First-principles data

Q: What does HSE06 give for ZnKAs (space group P4/nmm, tetragonal)?
A: The E<sub>f</sub> is -0.5 eV/atom.

Q: What does r2SCAN+SOC give for In<sub>3</sub>Zn<sub>2</sub> (space group P-3m1, trigonal)?
A: The E<sub>f</sub> is 0.1 eV/atom.

Task: estimate the PBEsol result for Na4Ba3SrAs4 (space group P-43m).
Answer: E<sub>f</sub> -0.8 eV/atom

Q: What does HSE06 give for BiCaBaH (space group P-6m2, hexagonal)?
A: The E<sub>f</sub> is -0.9 eV/atom.

Task: estimate the LDA result for TiZr<sub>2</sub>GeO<sub>8</sub> (space group Imm2, orthorhombic) (remark: doubtful: it includes the strain energy of another functional's geometry).
Answer: E<sub>f</sub> -3.2 eV/atom

Q: What does PET-OMAD-S (machine-learned potential) give for Sb<sub>4</sub>AlP<sub>4</sub>As (space group I-4m2, tetragonal)?
A: The E<sub>f</sub> is 0.3 eV/atom.

Q: What does LDA give for MoW<sub>2</sub>S<sub>5</sub>Te (space group Cm, monoclinic) (remark: doubtful: it includes the strain energy of another functional's geometry)?
A: The E<sub>f</sub> is -0.9 eV/atom.

Task: estimate the LDA result for PdBaAs<sub>2</sub> (space group Cmcm, orthorhombic) (remark: doubtful: it includes the strain energy of another functional's geometry).
Answer: E<sub>f</sub> -0.9 eV/atom

Task: estimate the PET-OMat-S (machine-learned potential) result for Mg3Cu4Al (space group P4/mmm).
Answer: E<sub>f</sub> -0.1 eV/atom

Q: What does r²SCAN give for Al<sub>3</sub>Ir<sub>3</sub>ZrHf<sub>2</sub>Mg<sub>3</sub> (space group Imm2, orthorhombic)?
A: The E<sub>f</sub> is -0.7 eV/atom.

Task: estimate the MS1 result for GaAg<sub>3</sub>La (space group I4mm, tetragonal).
Answer: E<sub>f</sub> -0.3 eV/atom

Q: What does PET-OMat-S (machine-learned potential) give for ordered Hf<sub>1.5</sub>Ti<sub>0.5</sub>CGe (space group P3m1, trigonal)?
A: The E<sub>f</sub> is -0.8 eV/atom.

Q: What does r2SCAN+D3(BJ)-ATM give for AlBiPAs (space group R3m, rhombohedral)?
A: The E<sub>f</sub> is -0.1 eV/atom.

Task: estimate the rSCAN result for ordered Cs<sub>0.5</sub>K<sub>0.5</sub>NaTe (space group P4mm, tetragonal) (remark: doubtful: it includes the strain energy of another functional's geometry).
Answer: E<sub>f</sub> -1.2 eV/atom

Q: What does PBEsol give for WAl<sub>2</sub>Ba<sub>3</sub>O<sub>9</sub> (space group P-3m1, trigonal)?
A: The E<sub>f</sub> is -2.9 eV/atom.

Task: estimate the r²SCAN result for Nb2V2CN3 (space group P3m1).
Answer: E<sub>f</sub> -0.9 eV/atom

Task: estimate the LDA result for Ga<sub>2</sub>KF<sub>7</sub> (space group Cmmm, orthorhombic) (remark: doubtful: it includes the strain energy of another functional's geometry).
Answer: E<sub>f</sub> -2.9 eV/atom

Q: What does WC give for Sc<sub>2</sub>AgRbS<sub>4</sub> (space group P-6m2, hexagonal)?
A: The E<sub>f</sub> is -1.5 eV/atom.

Q: What does HSE06 give for ordered Rb<sub>0.75</sub>K<sub>0.25</sub>I<sub>2</sub> (space group Cm, monoclinic) (remark: doubtful: it includes the strain energy of another functional's geometry)?
A: The E<sub>f</sub> is -1.2 eV/atom.

Q: What does HSE06 give for AuPt<sub>4</sub> (space group I4/m, tetragonal) (remark: doubtful: it relaxed to a cell whose proportions differ from the given one's by over 8%)?
A: The E<sub>f</sub> is 0.0 eV/atom.

Task: estimate the r²SCAN result for Pb3SiO6 (space group R-3).
Answer: E<sub>f</sub> -1.5 eV/atom

Task: estimate the MACE-MPA-0 (machine-learned potential) result for Bi<sub>3</sub>AgS<sub>6</sub> (space group P-1, triclinic).
Answer: E<sub>f</sub> -0.2 eV/atom

Task: estimate the r2SCAN-L result for Zr<sub>4</sub>N<sub>2</sub>SbS (space group P-6m2, hexagonal).
Answer: E<sub>f</sub> -1.5 eV/atom

Task: estimate the PBEsol result for HfMgF<sub>6</sub> (space group Fm-3m, cubic).
Answer: E<sub>f</sub> -3.8 eV/atom

Task: estimate the HSE06 result for MoNbTiP<sub>3</sub> (space group R3, rhombohedral).
Answer: E<sub>f</sub> -1.1 eV/atom

Q: What does r²SCAN give for Ca<sub>4</sub>H<sub>5</sub>F<sub>3</sub> (space group P-43m, cubic)?
A: The E<sub>f</sub> is -2.0 eV/atom.

Task: estimate the AM05 result for ordered Cd<sub>0.2</sub>Hg<sub>0.2</sub>Zn<sub>0.6</sub>S (space group Imm2, orthorhombic) (remark: doubtful: it includes the strain energy of another functional's geometry).
Answer: E<sub>f</sub> -0.6 eV/atom

Q: What does PBEsol give for lanthanum diarsenide (space group P2<sub>1</sub>/m, monoclinic)?
A: The E<sub>f</sub> is -1.0 eV/atom.

Q: What does r²SCAN give for Hf4GaAlN2 (space group P-6m2)?
A: The E<sub>f</sub> is -1.2 eV/atom.

Q: What does HSE06 give for AlZrHf<sub>2</sub> (space group P4/mmm, tetragonal) (remark: doubtful: it includes the strain energy of another functional's geometry)?
A: The E<sub>f</sub> is -0.2 eV/atom.

Q: What does r2SCAN+rVV10 give for CuBa<sub>2</sub>LiO<sub>4</sub> (space group P4/mmm, tetragonal)?
A: The E<sub>f</sub> is -2.1 eV/atom.

Task: estimate the PBEsol result for Zn<sub>2</sub>Hf (space group P6/mmm, hexagonal).
Answer: E<sub>f</sub> -0.3 eV/atom